Computed values

GaAl3B2P6 [Pm, monoclinic] | PW91 (remark: doubtful: it includes the strain energy of another functional's geometry) | formation energy per atom -0.34 eV per atom
cerussite (PbCO3) | MACE-MPA-0 (machine-learned potential) | formation energy per atom -1.58 eV per atom; vs experiment: formation enthalpy -700 kJ/mol (cerussite, 298 K)
YOI [P4/nmm, tetragonal] | vdW-DF-C09 | formation energy per atom -3.17 eV per atom
MnP-type PdGe [Pnma] | LDA | formation energy per atom -0.52 eV per atom